PET-OMAD-S+D3(BJ) (machine-learned potential) predicts that GaSc2N3 in Cmcm has a V/N of 12.2 A^3/atom.

r2SCAN predicts that Ti3Ru5 in P4/mmm has a V/N of 14.3 A^3/atom.

PET-OMAD-S (machine-learned potential) gives BePb3S4 in I-42m a formation energy per atom of -0.43 eV per atom.

r2SCAN predicts that HfPdAgAl in P-42m has a density of states within about 0.4 eV of the Fermi energy of 0.375 states/eV per atom.

r²SCAN+rVV10 predicts that Mo2HfSe6 in C2/m has a ⟨d⟩ from the Hf site to its 6 NNs of 2.628 Å.

r²SCAN+rVV10 predicts that IrSnTe4 in P2/m has a V/N of 27.3 A^3/atom.

rSCAN gives KBaP in F-43m a m_e* of 0.26 m₀.

SevenNet-l3i5 (machine-learned potential) gives CoCu2 in P21/m (remark: not the ground state) a G_H of 59.83 GPa, a polycrystalline Young's modulus (Hill) of 163.3 GPa, an ω_max(Γ) of the simulation cell of 271.5 cm^-1, a Poisson's ratio (Voigt–Reuss–Hill average) of 0.364, a longitudinal sound speed in the polycrystalline material of 5.581 km/s and a polycrystalline shear wave velocity of 2.578 km/s.

PET-MAD-S 1.6 (machine-learned potential) predicts that Mg2Pb2P3As in C2 (fixed Mg2Sn2P3As cell) has a compression modulus of 65 GPa.

r²SCAN+D3(BJ) gives CuScTe2 in P-4m2 (remark: without LO-TO splitting) a highest optical phonon frequency at Γ of 274 cm^-1.

r2SCAN gives La5Ag4Sn in P4/mmm a formation energy per atom of -0.38 eV per atom.

HLE16 gives C3FN in P21/m (under 3 GPa pressure) a calculated min. direct gap of 4.846 eV.

r2SCAN predicts that Y5NiS4 in I4/m (remark: without LO-TO splitting) has a highest optical phonon frequency at Γ of 280 cm^-1.

PBEsol gives Mn4NO in I41md (remark: not the ground state; doubtful) a formation energy per atom of -0.39 eV per atom.

r2SCAN predicts that CuNiSn in P-62m has a V/N of 14.7 A^3/atom.

MACE-MPA-0 (machine-learned potential) predicts that TiIrGe in P-62m has a lowest optical phonon frequency at Γ (imaginary shown as negative) of 27.20 cm^-1.